Computed values

GeSbAsSe5 (space group P2_1/c) / r2SCAN+rVV10 / volume 26.4 Å³/atom